Simulation summary

PET-OMat-S (machine-learned potential) gives MoPt3 (Pmmn) (-0.8% biaxial strain in the (100) plane) a total energy per atom referenced to zero strain of 2.838 meV per atom and an avg. in-plane stress (+ = tension) of -3.889 GPa.

GGA-PBEsol predicts that chromium boride (CrB3) (R-3m) has a G_Hill of 178.9 GPa, a VRH Young's modulus of 438.7 GPa, an elastic constant C11 of 576.0 GPa, an elastic constant C12 of 162.2 GPa, an elastic constant C13 of 193.4 GPa and an elastic constant C33 of 283.4 GPa.

rVV10 predicts that ordered BiClI1.5Br0.5 (P1) has a formation enthalpy of -0.96 eV/atom.

EAM (force field) gives Pt8Ag intermetallic (I4/mmm) a lowest zone-center optical phonon frequency (negative if imaginary) of 81.62 cm^-1.

GGA-PBEsol gives potassium gold copper sulfide (K2AuCuS2) (C2/m) a Debye temperature (elastic) of 150.6 K.

HSE06+BSE gives potassium titanium fluoride (K2TiF6) (Fm-3m) a binding energy Eb of the lowest-energy direct exciton of 4.046 eV, an optical gap (lowest bright exciton) of 3.720 eV, a reflectivity R(λ = 589 nm) of 4.604 % and a n(589 nm) of 1.546. Measurements on K2TiF6 (P-3m1) find a refractive index of 1.475 (at 589 nm).

HSE06 hybrid DFT gives WMo2CoRu intermetallic (Fmm2) (remark: doubtful: the cell and its end members may not have kept one structure) an E_mix (ref. WMo2Co2 and WMo2Ru2, both I4mm) of 144.9 meV per atom.

r2SCAN meta-GGA predicts that V2Al intermetallic (Cmcm) has a cell parameter a of 4.251 Å, a cell parameter along the b axis of 9.386 Å, a lattice parameter c of 4.161 Å, a D_calc of 5.156 g/cc and an average nearest-neighbor distance ⟨dNN⟩ of 2.554 Å.

HSE06 hybrid DFT predicts that SrAg5 intermetallic (F-43m) (at p = 1.5 GPa) has a lowest zone-center optical phonon frequency (negative if imaginary) of 53.31 cm^-1.

PET-MAD-S 1.6 (machine-learned potential) predicts that WCu2Ag (P4/mmm) has a G_Hill of 61.14 GPa, a VRH Young's modulus of 163.1 GPa, an elastic constant C11 of 296.5 GPa, an elastic constant C12 of 87.47 GPa, an elastic constant C13 of 131.1 GPa and an elastic constant C33 of 193.8 GPa.

GGA-PBEsol predicts that potassium magnesium copper sulfide (KMgCuS2) (P2/c) (+1.5% [001]/[010] shear strain) has a theoretical E_gap of 2.34 eV.

SevenNet-l3i5 (machine-learned potential) predicts that Li6NO5I (F-43m) (remark: without LO-TO splitting) has a top zone-centre optical mode of 846 cm^-1.

HSE06 hybrid DFT predicts that manganese nitride (Mn8N) (Fm-3m) (remark: doubtful: it includes the strain energy of another functional's geometry) has a formation enthalpy of 0.27 eV/atom.

SCAN0 predicts that delafossite LaCuO2 (+1% [11-20] uniaxial strain) has a theoretical E_gap of 4.80 eV.

SevenNet-l3i5 (machine-learned potential) predicts that Pb3CdTe3S (Pmmm) has a formation enthalpy of -0.41 eV/atom.

r2SCAN meta-GGA gives ZrInGa2 intermetallic (I-4m2) (using the ZrInAl2 cell parameters) a phonon-limited basal-plane resistivity at 300 K of 13.47 uOhm cm, a ρc (phonon-limited, 300 K) of 14.12 uOhm cm, an electron-phonon coupling constant λ of 0.276 and an electronic mean free path ℓ at 300 K of 12.58 nm.

PET-OMAD-S+D3(BJ) (machine-learned potential) gives potassium aluminum thallium telluride (K2AlTlTe4) (I-42m) an isotropic aggregate VS of 1.633 km s⁻¹ and a Debye temperature (elastic) of 173.7 K.

DFT-LDA predicts that barium tantalum oxide (BaTa2O6) (C2/m) has an effective mass of electrons of 1.01 m_0.

HSE06+D3 predicts that ordered HgBr1.5I0.5 (Cm) has a cell parameter a of 7.154 Å, a cell parameter along the b axis of 4.796 Å, a lattice parameter c of 13.08 Å, a D_calc of 5.681 g/cc, an average nearest-neighbor distance ⟨dNN⟩ of 2.489 Å and a conventional-cell β of 90.08 degrees.

MACE-MPA-0 (machine-learned potential) predicts that Ta5Fe intermetallic (Cmmm) has a volume of 16.9 A^3/atom.

r2SCAN meta-GGA predicts that RhNiHg2 intermetallic (P4/mmm) (using the RhNiZn2 cell parameters) (remark: without LO-TO splitting) has a top zone-centre optical mode of 331 cm^-1.

HISS gives manganese iridium cobalt germanide (MnIrCoGe) (F-43m) (at p = 12 GPa) (remark: without LO-TO splitting) a top zone-centre optical mode of 294 cm^-1.

HSE06 hybrid DFT predicts that ZrNiSi (P4/nmm) has a theoretical E_gap of 0.00 eV.

GGA-PBEsol predicts that cesium indium scandium sulfide (Cs2InScS4) (P-3m1) has a static k value of 14.3.